Computed values

We ran HSE06 hybrid DFT on chalcopyrite ZnGeAs$_{2}$ and found that its E$_{form}$ is -0.25 eV atom⁻¹. In experiments on ZnGeAs2 (I-42d), the formation enthalpy is -73.2 kJ/mol.
When copper at the titanium position (CuTi) (site 2 of 2) in γ-Ti$_{3}$O$_{5}$ (1 of 12 replaced) is calculated with DFT (PBEsol), the density of states within about 0.4 eV of the Fermi energy is 0.586 states/eV per atom.
We ran r²SCAN+rVV10 on the (010) surface of Mg$_{3}$Se$_{2}$Te (space group Cc) (slab thickness = 6.5 Å) (remark: doubtful: it includes the strain energy of another functional's geometry) and found that its surface energy per unit area is 0.56 J/m2.
We ran WC on Fe$_{6}$SiSn$_{2}$ (space group P$\bar{6}$2m) and found that its magnetic moment is 1.38 μ_B/atom.
When a neutral phosphorus vacancy defect (VP) (site 1 of 2) in In$_{5}$N$_{3}$P$_{2}$ (space group R3m) (30-atom supercell, referenced to the pure elements) is calculated with vdW-DF-cx (remark: doubtful: it includes the strain energy of another functional's geometry), the formation enthalpy is 0.42 eV.
We ran optPBE-vdW on W substituting for Cd in wurtzite CdS (space group P63mc) (1 in 18) (remark: doubtful) and found that its net μ$_{spin}$ per cell is 0.480 Bohr magnetons and its maximum local spin moment is 0.279 Bohr magnetons.
We ran r2SCAN meta-GGA on neutral zirconium on the hafnium site (ZrHf) in YHf$_{2}$Zr$_{3}$N$_{6}$ (space group P$\bar{1}$) (36-atom supercell) and found that its average outward movement of the atoms coordinating the defect site is 0.044 Å and its maximum host-atom displacement Δr$_{max}$ is 0.053 Å.
We ran SevenNet-0 (machine-learned potential) on the (010) surface of Ni7Zn3 (space group C2/m) (5.4 Å film) and found that its surface energy per unit area is 1.70 J/m2.
When the (100) surface of YAu$_{2}$Ga$_{2}$ (space group P4/nmm) (slab thickness = 8.5 Å) is calculated with r2SCAN meta-GGA, the calculated band gap is 0.00 eV.
We ran r2SCAN meta-GGA on the neutral oxygen self-interstitial (O$_{i}$) in Ba$_{2}$CuWO$_{6}$ (space group I4/mmm) (30-atom supercell) and found that its net μ$_{spin}$ per cell is 3 Bohr magnetons and its maximum local spin moment is 0.795 Bohr magnetons.
When a neutral Rh-on-Ni antisite in TaRh2Ni (space group P4/mmm) (32-atom cell, from the pure elements) is calculated with DFT (PBEsol), the formation enthalpy is -0.24 eV.
We ran MS-PBEl on neutral zirconium on the aluminum site (ZrAl) in Zr$_{3}$Au$_{2}$Al (space group I4$_{1}$/amd) (48-atom supercell, referenced to the pure elements) (remark: doubtful: it includes the strain energy of another functional's geometry) and found that its formation enthalpy is 1.58 eV.